DFT results

- magnesium titanium silicide (MgTi<sub>11</sub>Si<sub>8</sub>) (space group P4/m), +1.6% (001) biaxial strain, out-of-plane dimension fixed: PBEsol density of states within about 0.4 eV of the Fermi level 0.768 states/eV per atom
- TiTaCoAl intermetallic (space group Pmmm): PBEsol density of states within about 0.2 eV of the Fermi level 1.033 states/eV per atom, mean Fermi velocity 3.341 10⁵ m/s
- MoReS4 (space group P-6m2): LDA energy of formation -0.77 eV/atom
- Li<sub>2</sub>PbGeS<sub>4</sub> (space group I-4), -3% (001) biaxial strain, out-of-plane dimension fixed: PBEsol (remark: doubtful) energy relative to the unstrained cell 10.55 meV/atom